Computed values

Compound; Symmetry; Case; Functional; Result
SrCaPtCuAl4; Pm; -; DFT-r2SCAN; theoretical energy gap 0.00 eV
Y2HfN3; P-3m1; (10-10) surface, 8.6 Å film; DFT-r2SCAN; work function φ 3.37 eV
Cl4Cs2Mg; #139; (100) slab, 10.1 Å slab; DFT-r2SCAN; VBM depth below vacuum 5.88 eV
thallous bromide; #194; Hg atom occupying a Tl lattice site, 1-in-18 replacement; MACE-MPA-0 (machine-learned potential); substitution energy 1.36 eV